CaSn2Sb [P4/mmm], -4.5% biaxial strain in the (001) plane by PBEsol → minimum optical phonon frequency ω_min at the Γ point (imaginary modes negative) 57.09 cm-1
ScPt8 [I4/mmm] by HISS → volume per atom 15.2 Å3/atom
PtMgO₃ [R3c] by PBEsol → elastic stiffness c33 251.2 GPa, elastic stiffness c44 128.0 GPa, VRH Poisson's ratio 0.304, longitudinal wave speed cL in a polycrystal 6.086 km s⁻¹, transverse elastic wave velocity in the polycrystal 3.229 km s⁻¹, θD from elastic constants 491.0 K
CrSi2-type tantalum digermanide by MACE-MPA-0 (machine-learned potential) → minimum optical phonon frequency ω_min at the Γ point (imaginary modes negative) 104.0 cm-1
CoTaNb [Imma] by r²SCAN+rVV10 (remark: doubtful: a missing or small moment may come from starting with too little spin, or none) → DOS near EF (about ±0.2 eV) 1.126 states/eV per atom
Y2In3Ga3N8 [P3m1] by PBEsol (remark: doubtful) → orientationally averaged electronic relative permittivity εr,∞ 7.770, κl,avg (300 K) 24.18 W m⁻¹ K⁻¹, κL (⊥ c, 300 K) 31.55 W m⁻¹ K⁻¹, phonon thermal conductivity along the c-axis at 300 K 9.428 W m⁻¹ K⁻¹, mean phonon thermal conductivity κph at 300 K, excluding phonon-isotope scattering 24.62 W m⁻¹ K⁻¹, mean long-wavelength refractive index 2.787
Hf2InN2 [P2/m] by HSE06+D3(BJ) (remark: doubtful: the cell and its end members may not have kept one structure) → mixing enthalpy with respect to R3̄m In₃N₂ and R3̄m Hf₃N₂ -111.9 meV/atom
PtHfZr [P4/nmm] by HSE06 → heat of formation -0.82 eV atom⁻¹